r²SCAN ΔSCF on r²SCAN+rVV10 geometries run on bare β-Si₃N₄ (10-10) surface, B atom (bonded to 3 Cl, and to N of the surface) of intact adsorbed BCl3, coverage 0.76 per nm² (remark: not checked against measurements; at best metastable, as a reacted form is lower; a bond of the surface opens) finished: initial-state contribution to the boron 1s chemical shift from boron with 3 bonded chlorine neighbours in BCl₃ vapour = 1.73 eV